DFT results

At the r2SCAN ΔSCF level, the Sn_Ga–C_As complex in ZB gallium monoarsenide (charge 0, atom: Sn with 1 C at 2.21 Å and 3 As at 2.64 Å, part of the defect) (remark: such values missed their lab check, which had only other elements; one k-point can split like atoms by about 0.3 eV) shows a Sn 3d binding energy minus that of tin substituting for gallium in charge state +1 of -0.28 eV, an initial-state Sn 3d binding-energy shift with respect to the Sn_Ga defect with charge +1 of -0.33 eV and a final-state component of the Sn 3d CLS (vs. Sn_Ga with q = +1) of 0.05 eV.
According to PBEsol ΔSCF on r2SCAN geometries, the Sn_Hf–N_O complex in monoclinic hafnium(IV) oxide (P21/c) (charge +1, on the O site with 3 Hf at 2.04 to 2.14 Å, atom: Sn with 6 O at 2.05 to 2.53 Å and 1 N at 2.11 Å, part of the defect) (remark: such values missed their lab check, which had only other elements) has a Sn 3d binding energy minus that of tin substituting for hafnium in charge state 0 of -0.11 eV.